DFT results

1. AlEt3 adsorbed on amorphous HfO2 with 6.7 OH per nm², adsorbed without dissociation, 0.84/nm²: r²SCAN+rVV10 (remark: one small patch, and a learned potential made the glass) surface preparation energy (distortion to the adsorption geometry) 0.38 eV, adsorbate strain energy (distortion/interaction analysis) 0.49 eV, interaction energy (E_int) of the distorted fragments, adsorbate and surface -2.87 eV, ΔEc,nl on adsorption (nonlocal dispersion term) -0.57 eV